First-principles data

Q: What does PBEsol ΔSCF on r2SCAN+rVV10 geometries give for a B atom (in C2H6B; bonded to 2 C, and to Si of the surface) of reacted BMe3 (split into C2H6B (on Si) and CH3 (on Si)) on bare Si(100), with buckled dimers (p(2×2)) (coverage 0.85 per nm²) (remark: its lab check passed, but had no case like this; other products may be lower; less sure, as electrons probably drifted into a level that the hole pulls down)?
A: The B 1s BE (vs. E_vac of the adsorbate-free surface, one-point calibration to experiment) is 194.50 eV.

Task: estimate the RPBE ΔSCF on r2SCAN+rVV10 geometries result for a B atom (bonded to 3 C, and to 2 Ru of the surface) of intact adsorbed BMe3 on clean (110) surface of RuAl (coverage 1.00 per nm²) (remark: its lab check passed, but had no case like this).
Answer: B 1s binding energy (referenced to the Fermi level, calibrated to one measured line) 188.87 eV

Task: estimate the HSE06 ΔSCF on r2SCAN+rVV10 geometries result for a B atom (bonded to 3 Cl, and to O of the surface) of intact adsorbed BCl3 on HfO2 (amorphous, 6.7 surface OH per nm²) (coverage 0.84 per nm²) (remark: its lab check passed, but had no case like this; one small patch, and a learned potential made the glass; a bond of the surface opens).
Answer: B 1s BE (vs. E_vac of the adsorbate-free surface, one-point calibration to experiment) 197.38 eV

Q: What does RPBE ΔSCF on r2SCAN+rVV10 geometries give for a B atom (bonded to 4 H and B) of intact adsorbed B2H6 on bare C54-TiSi2(001) (coverage 0.64 per nm²) (remark: its lab check passed, but had no case like this; the thin slab distorts; the surface is metastable, as it has a lower form; at best metastable, as a reacted form is lower; a charge-transfer final state, so the main line may lie higher)?
A: The B 1s binding energy (referenced to the Fermi level, calibrated to one measured line) is 189.80 eV.

Task: estimate the r2SCAN ΔSCF on r2SCAN+rVV10 geometries result for a B atom (in BCl2; bonded to 2 Cl, and to 3 Ru of the surface) of reacted BCl3 (split into BCl2 (on Ru) and Cl (on Ru)) on clean Ru(0001) (coverage 0.99 per nm²) (remark: its lab check passed, but had no case like this; other products may be lower).
Answer: B 1s binding energy (referenced to the Fermi level, calibrated to one measured line) 190.03 eV

Q: What does r2SCAN ΔSCF on HSE06 geometries give for an added B atom (bonded to 2 Si at 1.94 to 1.97 Å and 1 Ge at 2.07 Å; 1.1 Å into the Si0.5Ge0.5 from the interface) at a Si dangling bond (backed by two Si and one Ge, a centre of the Pb family) with B in place of the Si (charge -1; spin moment 1 μB; 1.1 Å into the Si0.5Ge0.5 from the interface) in a stack of Si0.5Ge0.5(001)/SiO2 heterostructure with the Si0.5Ge0.5 epitaxially strained to Si (remark: atoms' shifts narrowly missed their lab check; one small model of the interface; the alloy is an ordered stand-in; the mean of any spin-split line)?
A: The E_VBM(Si0.5Ge0.5) − E_CL(B 1s), calibrated to one measured line is 187.14 eV.

Q: What does r2SCAN ΔSCF on r2SCAN+rVV10 geometries give for a B atom (in B2H5; bonded to 3 H and B, and to 2 Mo of the surface) of reacted B2H6 (split into B2H5 (on Mo) and H (on Mo)) on clean Mo(110) (coverage 0.89 per nm²) (remark: its lab check passed, but had no case like this; other products may be lower)?
A: The B 1s binding energy (referenced to the Fermi level, calibrated to one measured line) is 188.62 eV.

Task: estimate the RPBE ΔSCF on r2SCAN+rVV10 geometries result for a B atom (bonded to 3 Br) of gaseous boron tribromide (BBr3) (isolated molecule).
Answer: vacuum-referenced B 1s core-level binding energy calibrated against one experimental peak 199.24 eV and ΔBE(B 1s) vs. gas-phase BCl3 (reference B bonded to 3 Cl) -0.74 eV